First-principles data

When sample 21 of the contact of amorphous Ti0.50(Si,Ge)0.50 on Si0.5Ge0.5 with Ge replaced by In at plane 2, site 3 (3 Ge and 1 Si neighbours) is calculated with r2SCAN (our DFT code, unrelaxed, spin orbit: False), the segregation energy E_seg from the bulk is -0.524 eV and the ΔΦ_Bn is 0.229 eV.

We ran PET-MAD (a learned potential) on O on Co(0001) exposed to 3 L O2 at 350 K and found that its differential O adsorption energy at the final coverage is -3.26 eV and its mean ΔE_ads per adsorbed O atom is -3.82 eV.

We ran r²SCAN on the Mo Σ5(310) grain boundary with O at interstitial site 3 and found that its ΔE_seg per defect is -2.23 eV, its γ_GB is -0.438 J/m², its volume expansion per unit boundary area is 0.603 angstrom and its specific resistance γ_R is 1.223 fΩ m².

When a Σ19(331) grain boundary in Ir with N in hole 1 is calculated with r²SCAN, the ΔE_seg per defect is -1.33 eV, the γ_GB is 0.105 J/m², the volume expansion per unit boundary area is 0.815 angstrom and the specific resistance γ_R is 0.7632 fΩ m².

When the clean Rh Σ3(112) GB is calculated with LDA (SIESTA, unrelaxed, basis: double-ζ polarised, mesh ang: 28, transmission mesh ang: 130), the specific resistance γ_R is 0.3635 fΩ m².

We ran PET-MAD (a learned potential) on a (10-13) grain boundary in Ru, second form, with S for its roomy atom and found that its ΔE_seg per defect is 0.116 eV, its γ_GB is 0.999 J/m² and its volume expansion per unit boundary area is 0.782 angstrom.

When C migration along the Si⁰–Si³⁺–O path at the Si(110)/SiO2 interface (model A, entry 62, Si–Si = 2.34 Å, Si–O–Si = 150°) is calculated with PET-MAD (a learned potential), the ΔE of the hop is 4.21 eV and the energy barrier for the hop is 4.34 eV.

When S diffusion via the O-Si⁴⁺-O pathway in amorphous SiO2 (model D, site 40, Si-O-Si bond angles of 123° and 128°) is calculated with PET-MAD (a learned potential), the ΔE of the hop is 3.62 eV and the energy barrier for the hop is 4.78 eV.